DFT results

In2GeTe4 (C2/m) by GGA-PBEsol => ρ 6.494 g/cm³, mean nearest-neighbour distance 2.920 Å, a 14.71 Å, unit-cell edge length b 4.274 Å, length of lattice vector c 7.254 Å, lattice parameter β (conventional cell) 114.3 degrees
InB4NAs4 (R3m, No. 160) by r²SCAN => ρ 5.521 g/cm³, mean nearest-neighbour distance 1.974 Å, a 3.414 Å, length of lattice vector c 42.16 Å, d_avg (B site to first-shell neighbours) 2.041 Å
Ga4SiGe3P4 (Cm) by r²SCAN => ρ 4.295 g/cm³, mean nearest-neighbour distance 2.364 Å, a 19.32 Å, unit-cell edge length b 3.885 Å, length of lattice vector c 6.728 Å, lattice parameter β (conventional cell) 96.66 degrees
ordered Mg0.75Cd0.25O (C2/m, No. 12) by r²SCAN => ρ 5.019 g/cm³, mean nearest-neighbour distance 2.108 Å, a 10.22 Å, unit-cell edge length b 3.059 Å, length of lattice vector c 5.359 Å, lattice parameter β (conventional cell) 100.1 degrees
ordered ZrTe0.75Se1.25 (Cm, No. 8) by r²SCAN+D3(BJ) => ρ 5.680 g/cm³, mean nearest-neighbour distance 2.738 Å, a 13.37 Å, unit-cell edge length b 7.710 Å, length of lattice vector c 6.485 Å, lattice parameter β (conventional cell) 91.52 degrees
ScAgNiSn (F-43m, No. 216) by r²SCAN => ρ 7.999 g/cm³, mean nearest-neighbour distance 2.813 Å, a 6.497 Å, average Ag-site bond length (8 nearest neighbors) 2.813 Å
FeAl (iron monoaluminide) (Pm-3m, No. 221) by r²SCAN => ρ 5.936 g/cm³, mean nearest-neighbour distance 2.469 Å, a 2.851 Å, average Fe-site bond length (12 nearest neighbors) 2.596 Å; vs measured: density 5.6 g/cm³, a = 2.9 Å (CsCl type)
PdCd (Pm-3m, No. 221) by r²SCAN => ρ 10.71 g/cm³, mean nearest-neighbour distance 2.804 Å, a 3.237 Å, average Cd-site bond length (8 nearest neighbors) 2.804 Å